Calculations on an O atom (neighbours Ga at 1.80 Å (which has 3 O), Ga at 1.80 Å (4 O); 2.93 Å from the defect) at an O vacancy (charge +1; the missing O was bonded to 3 Ga; nearest metals Ga at 1.8 Å, Ga at 1.8 Å, Ga at 2.4 Å, Ga at 3.3 Å and Zn at 3.4 Å) in amorphous InGaZnO_x (In/Ga/Zn molar ratio 1/2/1) with HSE06 on r²SCAN geometries (remark: a learned potential made the glass; this form is never the stable one in HSE06) yield a Ns↑ − Ns↓ in the atom's PAW sphere of 0.006 electrons and an on-site p spin magnetisation within the PAW radius of 0.095 electrons.
Calculations on the first intermediate in the aqueous cleavage of the Zr-O bond of Zr(OH)3-OSi(OH)3 (a cluster model of a silicate of Zr) by HF2⁻ (3 further explicit waters, etchant at 1 mol/L, a path on which the metal first binds the new group; at this point: with the bond whole and a new group other than water on the metal) with B3LYP-D4/C-PCM yield a d(Zr–O) for the bond to the leaving group of 2.026 Å, a zirconium–fluorine distance in the new bond of 2.023 Å and an entering group–reaction centre–leaving group bond angle of 165 °.
Calculations on the etch step (*Si)3SiCl + H2O(g) + H2O(g) → (*Si)3Si(OH) + HCl(g) + H2O(g) (H2O replacing Cl, with a second H2O as the proton's relay) on Si(111) whose top-layer Si atoms each carry one Cl (in-plane supercell area: 1.15 nm2) with r²SCAN+rVV10 (remark: not checked against measurements) yield a co-adsorption energy of both molecules before reaction (negative if bound) of -0.49 eV, a reaction energy from the separated reactants to the separated products of 0.10 eV, a final-state energy before desorption, relative to the separated reactants of -0.58 eV and an energy to desorb both gaseous products of 0.67 eV.
With DFT (r2SCAN), we obtain for a missing O atom in zircon-type HfSiO₄ (q = +2) (remark: such values missed their lab check) an O 1s XPS binding energy shift from the pristine host (initial-state approximation, one atom 2.3 Å away from the defect center) of 0.88 eV, an O 1s XPS binding energy shift from the pristine host (initial-state approximation, one atom 2.4 Å away from the defect center) of 1.09 eV, a mean O 1s BE shift vs. defect-free bulk in the initial-state approximation (2 atoms 2.7 Å from the defect centre, lower-valued of 2 groups at this distance) of 0.42 eV, a mean O 1s BE shift vs. defect-free bulk in the initial-state approximation (2 atoms 2.7 Å from the defect centre, higher-valued of 2 groups at this distance) of 0.61 eV, an initial-state O 1s core-level binding-energy shift relative to the perfect crystal, averaged over 2 atoms 2.8 Å from the defect center of 0.73 eV and an initial-state O 1s core-level binding-energy shift relative to the perfect crystal, averaged over 2 atoms 3.0 Å from the defect center of 0.55 eV.
With CCSD(T)//PBE0-D3(BJ), we obtain for the gas-phase reaction AsMe2(vinyl) → AsMe2 + vinyl (remark: not checked against measurements) a bond strength as the dissociation enthalpy at T = 298 K of 308.7 kJ/mol.
Calculations on bond cleavage in Mo(NH₂)F₂* yielding Mo(NH)F₂* and H* on the Mo/N-terminated (001) facet of β-phase Mo₂N with rev-vdW-DF2 (remark: this method puts whole depositions too far uphill) yield a reaction energy for separately adsorbed reactants and products of -0.10 eV.
Calculations on the cleavage of CH₃ from Si(CH₃)₃(OC(CF₃)(CHC(CF₃)(O))) to form Si(CH₃)₂(OC(CF₃)(CHC(CF₃)(O))) on Ir(111) (reactant and both products adsorbed) with rev-vdW-DF2 yield a r(Si···C) of the scissile bond in the transition structure of 2.02 Å, a transition-state imaginary-mode wavenumber with immobile slab atoms, sign dropped of 221 cm⁻¹, a q_Bader(ads) at the TS of -0.59 e and a zero-point energy contribution to the forward activation barrier of -0.04 eV.
With optB88-vdW//rev-vdW-DF2, we obtain for CH₃NCH₂* dissociation into CH₃NCH* and H* on the Si-terminated C49-TiSi₂(021) surface (a < c < b) (remark: not checked against measurements) a reaction energy for separately adsorbed reactants and products of -0.13 eV.
Calculations on Si on In's site near the interface of amorphous Al2O3 on bixbyite In2O3(001) (3.7 Å into the bixbyite In2O3 from interface 1) with DFT (r2SCAN) (remark: one site in one model; shallow levels aren't counted) yield a most stable charge state from the valence-band maximum to the conduction-band minimum of bixbyite In₂O₃ of 1 e.
Calculations on the Si(SiH₃)F₂-SiH₃ + ClO⁻ reaction in water (Si–Si bond oxidation, silicon cluster model) (3 additional explicit water molecules, 1 M etchant, stepwise oxidation) with ωB97M-V/C-PCM//B3LYP-D4 (remark: this method missed its lab check; rough, as its top isn't a saddle) yield a largest free energy barrier at 25 °C measured from the reactants or any preceding on- or off-pathway minimum of 45.2 kJ/mol and a base-10 logarithm of the per-bond Eyring rate in s⁻¹ at 25 °C and an etchant concentration of 1 mol L⁻¹ of 4.9.
With transition-state theory on r²SCAN-D4//PBE0-D3(BJ) with Lindemann falloff, we obtain for the gas-phase reaction Al(CH3CH(CH2)CH3)2Cl → Al(CH3CH(CH2)CH3)(CH3)Cl + CH3CHCH2 (remark: the same calculation in ωB97M-V missed its lab check on main-group rates) a log10 of the rate constant in s⁻¹ at 300 °C in 100 Pa of N₂ of 1.2.
Calculations on Si at the Hf position in monoclinic HfO₂ (total spin moment of 0 μB in the 0 charge state and 1 μB in the -1 charge state, with a metastable structure in the 0 charge state) with hybrid DFT (HSE06) yield a (0/-1) level relative to the valence band maximum of 4.70 eV and a (0/-1) level's depth below the conduction band minimum of 1.02 eV.
With B2GP-PLYP-D3(BJ)//ωB97X-D3(BJ), we obtain for the gas-phase dissociative ionization e⁻ + SnClI3 → SnClI2⁺ + I + 2 e⁻ (remark: not checked against measurements) an Eth (thermochemical, 0 K) of 10.26 eV.
Calculations on Co(PF₂)(PF₃) on Al/Co-terminated CoAl(110) with RPBE//rev-vdW-DF2 (remark: the same calculation in rev-vdW-DF2 missed its lab check; some starts fell apart, so it may be short-lived) yield an E_f (vs. Co(s), HF(g), PH₃(g), H₂(g)) of -3.05 eV.
Calculations on interstitial O in amorphous In-Ga-Zn oxide (In:Ga:Zn = 4:1:1) (at a site where it rests at charge 0 as a peroxide ion, with O bonded to In at 2.12 Å, In at 2.29 Å, and O bonded to Ga at 2.07 Å, In at 2.17 Å, In at 2.49 Å) with DFT (r2SCAN) (remark: a learned potential made the glass; not checked against measurements, and a related check on crystals missed; a single hole may be bound too weakly; one site in one model; includes a lasting rearrangement of the glass) yield an effective correlation energy U_eff of -0.20 eV.
With HISS, we obtain for a stack of SiO2 on the polar faces of 4H-SiC (model 4) (interface 1, the Si face, (0001), of 4H-SiC against SiO2) (remark: one small model of the interface; the same calculation in HSE06 missed its lab check) a valence band offset (VBM of 4H-SiC less that of amorphous SiO2) of 2.88 eV and a conduction band offset (CBM of amorphous SiO2 less that of 4H-SiC) of 1.99 eV.
With DFT (r2SCAN), we obtain for an In atom (neighbours O at 2.10, 2.11, 2.12, 2.18 and 2.19 Å; nearest metal In at 3.07 Å; 4.87 Å from the defect) at an O vacancy (charge +1; the missing O was bonded to 2 In and 2 Zn; nearest metals In at 2.1 Å, Zn at 2.2 Å, In at 2.3 Å, Zn at 2.5 Å and Zn at 3.5 Å) in amorphous InGaZnO_x (In/Ga/Zn molar ratio 2/1/1) (remark: not checked against measurements; a learned potential made the glass; it may ionize in a larger cell; this method's Ga and In couplings were 30 to 70% too small in two measured radicals; the isotropic part lacks core polarization; this form is never the stable one in HSE06) an isotropic part of the ¹¹⁵In hyperfine tensor of 74.3 MHz, a principal ¹¹⁵In hyperfine coupling constant of least magnitude of 72.8 MHz, a second-strongest principal hyperfine coupling to the indium-115 nucleus of 73.0 MHz and a ¹¹⁵In hyperfine coupling tensor principal component (largest in magnitude) of 77.2 MHz.
With ωB97M-V//ωB97X-D3(BJ), we obtain for the gas-phase dissociation GaMe(nBu)⁻ → GaMe + nBu⁻ (remark: not checked against measurements) a reaction energy for dissociation at 0 K of 2.28 eV.
Calculations on C at the Ti position in tetragonal PbTiO₃ with hybrid DFT (HSE06) (remark: a charge may not be stable; a further charge may be stable) yield a highest stable charge state of 2 e and a q_min (lowest stable charge state) of 0.00 e.
Calculations on the reaction O(g) → O(surface) on O adsorbed on clean Pt(111), coverage 22.5 nm⁻² (in-plane supercell area: 0.80 nm2) with RPBE//r²SCAN+rVV10 (remark: r2SCAN+rVV10 missed its lab check; a rebuilt layer, which a real surface needn't reach; r2SCAN+rVV10's magnetism here may be an artefact) yield an average reaction energy from zero to this coverage of -3.34 eV.
With rev-vdW-DF2, we obtain for (CH3)2NNH2 adsorbed on Rh(111) a vibrational zero-point energy change accompanying adsorption of 0.06 eV, a net Bader charge of the adsorbate of 0.26 e, a ΔWF on adsorption, 1.01 nm² per adsorbate of -1.71 eV and a highest harmonic vibrational frequency of the adsorbate of 3374 cm⁻¹.
With PBEsol on r²SCAN geometries, we obtain for interstitial Ru in amorphous GeSe₂ (charge state 0, averaged over cells) (remark: not checked against measurements; a learned potential made the glass; a saddle is unconfirmed; the guest binds to a flaw of the glass in some cells; a lower path may be missing) an energy barrier to migrate 10 Å from the most stable site of 2.84 eV.
Calculations on Ta at the Ge position in GeSi₃ in No. 115 (ordered alloy) with DFT (r2SCAN) yield a minimum Ta–Si interatomic distance in charge state +1 of 2.44 Å, a tantalum displacement from the lattice site in the +1 charge state of 0.84 Å, a minimum Ta–Si interatomic distance in charge state 0 of 2.50 Å, a tantalum displacement from the lattice site in the 0 charge state of 0.07 Å, a minimum Ta–Si interatomic distance in charge state -1 of 2.49 Å and a tantalum displacement from the lattice site in the -1 charge state of 0.01 Å.
Calculations on an In atom (bonded to 5 O; 3.12 Å from the defect) at interstitial H (charge +1; as a hydroxyl; nearest metals Zn at 2.3 Å, Zn at 2.4 Å, In at 2.6 Å, Zn at 2.7 Å and Ga at 2.9 Å) in reduced-density amorphous InGaZnO₄ (ρ = 4.75 g cm⁻³) with DFT (r2SCAN) (remark: such values missed their lab check, which had only other elements; a learned potential made the glass) yield a C_Q (e²qQ/h) of ¹¹⁵In of 337 MHz and an electric-field-gradient (EFG) asymmetry η of 0.27.
Calculations on interstitial Na in MgO (in the energetically most favorable arrangement on its migration route) with DFT (PBEsol) (remark: a rival form or path lies close; not checked against measurements) yield a ΔV_rel (q = +1, EF = EV) of 21.0 Å³ and a relaxation volume in charge state +1 with the Fermi level at the conduction band minimum of 30.8 Å³.
Calculations on the breaking of the Ge-H bond by aqueous HF₂⁻ in germanium modeled as the cluster GeH(GeH₃)₂-H (1 further explicit water, etchant at 1 mol/L, direct path with no adduct) with ωB97M-V/SMD//B3LYP-D4 (remark: this method missed its lab check; with so few waters the separated reactants lie too high, so the etchant seems too reactive) yield an electronic energy of the entrance-channel complex relative to the separated-reactant asymptote of -15.7 kJ/mol, an electronic energy of the transition state relative to the separated reactants (Ge-F forms, Ge-H breaks and H transfer) of 88.8 kJ/mol and an electronic energy of the product complex relative to the isolated reactants of -10.3 kJ/mol.
Calculations on interstitial Ru in GaN (total spin moment of 1 μB in the +1 charge state and 0 μB in the 0 charge state, with a metastable structure in the 0 charge state) with HISS (remark: one charge is never the lowest (negative U); this method missed its lab check) yield a (+1/0) level relative to the valence band maximum of 3.81 eV and a (+1/0) level's depth below the conduction band minimum of 0.25 eV.
Calculations on Ru(101̄1) slab with a CO adsorbate layer (periodic surface cell of 0.93 square nanometres) with RPBE//rev-vdW-DF2 (remark: a forced packing, past saturation) yield an integral adsorption energy per adsorbate at 16.2 nm⁻² (negative if bound) of -0.64 eV.
Calculations on bis(ethylcyclopentadienyl)ruthenium adsorbed on a full inhibitor layer of butylphosphonic acid (bound by BuPO3H2 + OH* → PC4H10O3* + H2O; 1.4 per nm²) on amorphous WO₃ with 4.1 OH/nm² (model of the native oxide on W) (1.46 nm² periodic slab model) with r²SCAN+rVV10 (remark: its electronic state is in doubt; one patch of a glass that a learned potential made) yield a minimum H(molecule)–O(surface) distance of 2.32 Å, a Δz of the precursor's Ru from the undisturbed layer's top heavy atom, positive above it of 0.4 Å and a Bader net charge of the adsorbate of 0.11 e.
Calculations on the surface reaction Al(N(CH₃)₂)3Br(ads) → Al(N(CH₃)₂)2Br(ads) + N(CH₃)₂(ads) on aluminum-terminated Al₃Ti(110) with RPBE//rev-vdW-DF2 yield an Ea from the adsorbed reactant of 0.43 eV.
With ωB97M-V//ωB97X-D3(BJ), we obtain for the gas-phase dissociative electron attachment e⁻ + nPr → CH3CH2CH + H⁻ (parent molecule: propyl radical) (remark: not checked against measurements; a ground state's spin is unsure) an Eth (thermochemical, 0 K) of 3.85 eV.
With RPBE//rev-vdW-DF2, we obtain for the formation of SiH₃* and HF* from SiH₄* and F* on Si-terminated MoSi₂(101̄1) (hexagonal phase) a barrier height from the separately adsorbed reactants of 1.75 eV.